Computed values

## O2RbY (R-3m), zirconium at the yttrium position (Zr_Y), 1/7 substitution
DFT-PBEsol results
a-axis lattice constant: 3.436 Å
c-axis lattice parameter: 19.31 Å
mean dopant–neighbour distance over the 6 closest atoms: 2.162 Å
relative change in volume per atom: -1.653 %